Simulation summary

Task: estimate the r2SCAN + spin-orbit coupling result for CuScCl₄ in C2/c, No. 15.
Answer: spin-orbit-induced spin splitting in the valence band 0.00 meV, α (VB spin splitting) 0.00 eV Å, spin-orbit-induced spin splitting in the conduction band 0.00 meV and spin-splitting parameter α of the conduction band 0.00 eV Å

Task: estimate the DFT-r2SCAN result for Ca₆Zn₂N in Fm3̄m, No. 225.
Answer: ε_2^inter(3 eV) 4.6 and ε_2^inter(5 eV) 4.7

Task: estimate the DFT-r2SCAN result for Sc3Ti in Pmm2.
Answer: formation energy 0.1 eV per atom

Task: estimate the DFT-r2SCAN result for SrZnSi in C2/m, No. 12.
Answer: average Bader charge of Sr 1.31 e, average Bader charge of Zn -0.29 e and average Bader charge of Si -1.01 e

Q: What does r2SCAN+U give for Cs₂Mn₃InF₁₂ in R3̄m, No. 166?
A: The 5p orbital population per In atom (occupied states) is 0.5, the occupied In 5p band center relative to the Fermi level is -5.86 eV, the 2p orbital population per F atom (occupied states) is 5.7 and the occupied F 2p band center relative to the Fermi level is -4.94 eV.

Task: estimate the r2SCAN+rVV10 result for La₃CoBi in Pnma, No. 62.
Answer: largest sphere-integrated spin magnetic moment 0.16 Bohr magnetons

Task: estimate the DFT-r2SCAN result for Ba₃La₂MoO₉ in P3̄m1, No. 164.
Answer: effective mass of electrons 1.40 m_0

Q: What does r2SCAN+U give for Na₂WF₇ in C2/c, No. 15?
A: The largest sphere-integrated spin magnetic moment is 0.47 Bohr magnetons.

Task: estimate the DFT-r2SCAN result for Mn₄GaGeC₂ in P6̄m2, No. 187.
Answer: real permittivity ε′ at 633 nm 8.3 and imaginary dielectric function ε_2(633 nm) 24

Q: What does DFT-r2SCAN give for phenakite-type Be₂GeO₄?
A: The ⟨V_Bader⟩(Be) is 1.4 Å3, the ⟨V_Bader⟩(Ge) is 7.4 Å3 and the ⟨V_Bader⟩(O) is 13.9 Å3.

Q: What does r2SCAN+U give for KLiCoO₃ in Cmcm, No. 63?
A: The net magnetization is 0.0 μB/atom.

Task: estimate the DFT-r2SCAN result for La₃RuAl₃Ge₂ in P6̄2m, No. 189.
Answer: ε_2^inter(0.5 eV) 20, ε_2^inter(0.75 eV) 16, ε_2^inter(1 eV) 16, ε_2^inter(1.25 eV) 16, ε_2^inter(1.5 eV) 19 and ε_2^inter(2 eV) 20

Task: estimate the DFT-r2SCAN result for Na₂AgPdF₆ in P1, No. 1.
Answer: VBM offset between the two spin channels 0.62 eV and onset of opposite-spin states above the bottom of the conduction band 0.44 eV

Task: estimate the DFT-r2SCAN result for TaW₃ in P4/mmm, No. 123.
Answer: formation energy -0.1 eV per atom

Task: estimate the DFT-r2SCAN result for La₄Co in I4₁/amd, No. 141.
Answer: N(E_F) 1.18 per eV per atom

Task: estimate the r2SCAN+rVV10 result for CsGdZnPo₃ in Cmcm, No. 63.
Answer: minimum zinc–polonium bond distance d_min 2.73 Å, minimum gadolinium–polonium bond distance d_min 3.16 Å and minimum cesium–polonium bond distance d_min 3.87 Å

Task: estimate the r2SCAN+U result for Ca2CoO4 in P21/c.
Answer: formation energy relative to the convex hull 69 meV/atom and ρ 3.69 g/cm³

Task: estimate the DFT-r2SCAN result for GdRuIrGe2 in I-4m2.
Answer: net magnetization 0.0 μB/atom

Q: What does DFT-r2SCAN give for antifluorite Li₂Se in Fm3̄m, No. 225?
A: The pressure derivative of the band gap is -20.6 meV/GPa, the calculated V(dE_g/dV) is 0.73 eV, the calculated dE_g^dir/d ln V is -4.60 eV and the bulk modulus is 35.3 GPa.

Task: estimate the r2SCAN+rVV10 result for NbSe₂S in P2₁/m, No. 11.
Answer: ρλ figure of merit along the worst transport axis 93.9 ×10⁻¹⁶ Ω m²

Q: What does DFT-r2SCAN give for RbKC₂ in Pnma, No. 62?
A: The conduction-band effective mass along b is 0.91 m_0, the electron m* (∥ a) is 1.5 m_0 and the conduction-band effective mass along c is 3.5 m_0.

Q: What does r2SCAN+rVV10 give for CrSBr in Pmmn, No. 59?
A: The formation energy is -1.1 eV per atom.

Task: estimate the DFT-r2SCAN result for MgIr₆Al₅ in Immm, No. 71.
Answer: cell volume per atom 14 Å3/atom

Q: What does DFT-r2SCAN give for Sr2DyNbO6 in P21/c?
A: The m* of holes at 2° from the a-axis is 5.0 m_0, the effective hole mass along a direction tilted 2° from the normal to the a–b plane is 6.3 m_0 and the hole eff. mass (b direction) is 7.9 m_0.

Q: What does r2SCAN+rVV10 give for Na₂SrBr₂Cl₂ in C2/m, No. 12?
A: The average Bader charge of Na is 0.88 e, the average Bader charge of Sr is 1.61 e, the average Bader charge of Br is -0.83 e and the average Bader charge of Cl is -0.85 e.

Q: What does DFT-r2SCAN give for LaPdO₃ in R3̄c, No. 167?
A: The unsigned quadrupole coupling constant (QCC) of O is 8.28 MHz and the max. NQR freq. (O) is 2.48 MHz.

Task: estimate the DFT-r2SCAN result for SrMnIrP2 in I-4m2.
Answer: rigidity modulus 33.3 GPa, elastic modulus 87.1 GPa, Poisson's ratio ν 0.31, ρ 7.10 g/cm³, bulk modulus 75.7 GPa and universal anisotropy factor A_U 0.82

Q: What does DFT-r2SCAN give for Y₆Mg₂C in C2/m, No. 12?
A: The cell volume per atom is 28 Å3/atom.

Q: What does r2SCAN+rVV10 give for C₂₀H₁₆N₄O₁₆Yb₂ in P1̄, No. 2?
A: The 4f orbital population per Yb atom (occupied states) is 13, the DOS-weighted average of E − E_VBM over occupied Yb 4f states is -1.81 eV, the 2p orbital population per C atom (occupied states) is 2.4, the DOS-weighted average of E − E_VBM over occupied C 2p states is -5.30 eV, the 2p orbital population per O atom (occupied states) is 4.8 and the DOS-weighted average of E − E_VBM over occupied O 2p states is -3.83 eV.

Task: estimate the DFT-r2SCAN result for YMg₁₄Zr in P6̄m2, No. 187.
Answer: formation energy 0.0 eV per atom

Q: What does DFT-r2SCAN give for Ba₂Cu₃AlGe₄ in P4̄m2, No. 115?
A: The 5p orbital population per Ba atom (occupied states) is 6.0, the occupied Ba 5p band center relative to the Fermi level is -13.18 eV, the 3d orbital population per Cu atom (occupied states) is 9.7, the occupied Cu 3d band center relative to the Fermi level is -3.06 eV, the 3p orbital population per Al atom (occupied states) is 2.2 and the occupied Al 3p band center relative to the Fermi level is -4.25 eV.

Q: What does DFT-r2SCAN give for CuAuAl4 in P4/mmm?
A: The minimum copper–aluminum bond distance d_min is 2.49 Å and the minimum gold–aluminum bond distance d_min is 2.61 Å.